First-principles data

## monoclinic InGaZnO₄ (P2/m), point defect Ag_Ga, row-ordered Ga/Zn, charge state +1, S = 1/2, approximate Cs symmetry
DD-PBE0 on HSE06 geometries results
combined contribution of all silver atoms to the net spin magnetisation: 0.13 electrons
combined contribution of all gallium atoms to the net spin magnetisation: -0.01 electrons
combined contribution of all indium atoms to the net spin magnetisation: 0.00 electrons
combined contribution of all oxygen atoms to the net spin magnetisation: 0.85 electrons
combined contribution of all zinc atoms to the net spin magnetisation: 0.03 electrons

## perovskite-type BaZrO₃, (001) film at +2% biaxial strain, space group Fmmm
HSE06 on r²SCAN+rVV10 geometries results
remark: not checked against measurements
computed band-gap energy: 4.59 eV

## metathesis reaction ZrCl₄ + SiH₂I₂ → ZrCl₃I + SiH₂ClI in the gas phase
ωB97X-D3(BJ) results
entropy change of the reaction at 298 K and 1 bar: 14.5 J/(mol K)
ZPE contribution to the enthalpy of reaction: 0.8 kJ mol⁻¹

## *N₂H₄ + *Cl → *NH₂NH + *HCl step over N-terminated ε-phase TaN(101̄1)
optB88-vdW//rev-vdW-DF2 results
remark: the same calculation in rev-vdW-DF2 missed its lab check; probably too high; only an estimate, as no saddle converged; a reactant or product has no intact minimum
transition-state energy relative to the separately adsorbed reactants: 1.92 eV

## MeCHO adsorbed on amorphous Si3N4 with 4.3 NH2 and 4.3 NH per nm², coverage 0.86 per nm², reacted: its O on 1 Si, 1 of its C on 1 N, inserted into a surface bond, and in the surface 1 Si-N bond opened
RPBE-D3//r²SCAN+rVV10 results
remark: not checked against measurements; one small patch, and a learned potential made the glass; the surface is metastable, as it has a lower form; other products may be lower
E_ads for reactive adsorption from the gas phase (negative if exothermic): -1.21 eV

## SiBr₃N(CH₃)₂* dissociation to SiBr₂N(CH₃)₂* + Br* over the hexagonal MoSi₂(101̄1) surface with Si termination
RPBE//rev-vdW-DF2 results
remark: not checked against measurements; the surface itself rearranges
reaction energy E_rxn, non-interacting separate adsorbates: -0.60 eV

## α-quartz SiO2 (P3221), Ga on Si's site next to interstitial H, net spin 1 μB at charge -1 and 0 μB at charge -2, in a metastable form at charge -2
DD-r²SCAN results
remark: it has rearranged away from the named sites; one charge is never the lowest (negative U); the pair isn't bound at some charges; such values missed their lab check
Franck–Condon energy EFC in final charge state -1, from the ground-state geometry of initial charge state -2: 2.54 eV
electron–phonon coupling strength (Huang–Rhys factor) in charge state -1, from the geometry of charge state -2: 110
effective mode energy in charge state -1, one-dimensional -1/-2 configuration coordinate: 21 meV
Franck–Condon energy EFC in final charge state -2, from the ground-state geometry of initial charge state -1: 2.06 eV
electron–phonon coupling strength (Huang–Rhys factor) in charge state -2, from the geometry of charge state -1: 62
effective mode energy in charge state -2, one-dimensional -1/-2 configuration coordinate: 29 meV

## Ti-doped polar orthorhombic Hf₀.₅Zr₀.₅O₂ (Pca2₁) with Ti on 6.25% of cation sites, (001) layer under equibiaxial strain of -3%, one Hf₁₅Zr₁₅Ti₂O₆₄ special quasi-random cell, domain-wall-free switching with interchange of spacer and polar sublayers
DFT-LDA results
remark: not checked against measurements
ferroelectric switching barrier: 61.5 meV per formula unit
relative energy of the reversed state (initial state = 0, dopants not redistributed): 0.1 meV per formula unit
spontaneous polarization Ps (half the switched charge along c): 66.5 μC/cm2